Calculated properties

39H-carborundum in P3m1 was studied in r2SCAN, where its elastic stiffness constant C11 equals 524 GPa, its elastic stiffness constant C12 equals 110 GPa, its elastic stiffness constant C13 equals 51.3 GPa, its elastic stiffness constant C33 equals 575 GPa, its elastic stiffness constant C44 equals 173 GPa and its elastic stiffness constant C14 equals -4.4 GPa. orthorhombic Ca4CuGa3 in Pmm2 was studied in r2SCAN, where its elastic stiffness constant C11 equals 40.3 GPa, its elastic stiffness constant C12 equals 34.0 GPa, its elastic stiffness constant C13 equals 26.7 GPa, its elastic stiffness constant C22 equals 81.7 GPa, its elastic stiffness constant C23 equals 22.7 GPa and its elastic stiffness constant C33 equals 62.9 GPa. triclinic C9H10HoN3O9 in P-1 was studied in r2SCAN+rVV10, where its elastic stiffness constant C24 equals -2.3 GPa, its elastic stiffness constant C25 equals -2.5 GPa, its elastic stiffness constant C26 equals 15.1 GPa, its elastic stiffness constant C34 equals 0.3 GPa, its elastic stiffness constant C35 equals -5.3 GPa and its elastic stiffness constant C36 equals 6.6 GPa. orthorhombic Sr4Zn3In in Pmm2 was studied in r2SCAN, where its elastic stiffness constant C44 equals 14.8 GPa, its elastic stiffness constant C55 equals 11.0 GPa and its elastic stiffness constant C66 equals 18.6 GPa. Within r2SCAN, tetragonal CaNi4Cu8 in I4/mmm is found to have an elastic stiffness constant C11 of 258 GPa, an elastic stiffness constant C12 of 63.1 GPa, an elastic stiffness constant C13 of 96.7 GPa, an elastic stiffness constant C33 of 245 GPa, an elastic stiffness constant C44 of 51.9 GPa and an elastic stiffness constant C66 of 35.8 GPa. Within r2SCAN, VMoGe4 in C2/m is found to have an elastic stiffness constant C44 of 161 GPa, an elastic stiffness constant C55 of 136 GPa, an elastic stiffness constant C66 of 155 GPa, an elastic stiffness constant C15 of -16.2 GPa, an elastic stiffness constant C25 of -11.2 GPa and an elastic stiffness constant C35 of 37.6 GPa. Within r2SCAN, Sc4Ag3Al in P4/mmm is found to have an elastic stiffness constant C11 of 114 GPa, an elastic stiffness constant C12 of 73.6 GPa, an elastic stiffness constant C13 of 75.5 GPa, an elastic stiffness constant C33 of 108 GPa, an elastic stiffness constant C44 of 57.2 GPa and an elastic stiffness constant C66 of 57.7 GPa. La2PtAl6 in P-3m1 was studied in r2SCAN, where its elastic stiffness constant C11 equals 103 GPa, its elastic stiffness constant C12 equals 53.0 GPa, its elastic stiffness constant C13 equals 67.4 GPa, its elastic stiffness constant C33 equals 123 GPa, its elastic stiffness constant C44 equals 47.0 GPa and its elastic stiffness constant C14 equals 0.1 GPa. Within r2SCAN, monoclinic K2NdP5O15 in Cc is found to have an elastic stiffness constant C46 of -0.2 GPa. Within r2SCAN, orthorhombic Sr2Zn5In in Cmcm is found to have an elastic stiffness constant C11 of 83.4 GPa, an elastic stiffness constant C12 of 24.4 GPa, an elastic stiffness constant C13 of 37.8 GPa, an elastic stiffness constant C22 of 77.3 GPa, an elastic stiffness constant C23 of 27.1 GPa and an elastic stiffness constant C33 of 89.6 GPa. Within r2SCAN, NbO2F in Cc is found to have an elastic stiffness constant C44 of 55.4 GPa, an elastic stiffness constant C55 of 37.3 GPa, an elastic stiffness constant C66 of 69.1 GPa, an elastic stiffness constant C15 of 14.4 GPa, an elastic stiffness constant C25 of -17.5 GPa and an elastic stiffness constant C35 of -5.7 GPa. Within r2SCAN, monoclinic CaPd3P2 in C2/m is found to have an elastic stiffness constant C11 of 173 GPa, an elastic stiffness constant C12 of 85.4 GPa, an elastic stiffness constant C13 of 96.0 GPa, an elastic stiffness constant C22 of 172 GPa, an elastic stiffness constant C23 of 104 GPa and an elastic stiffness constant C33 of 179 GPa.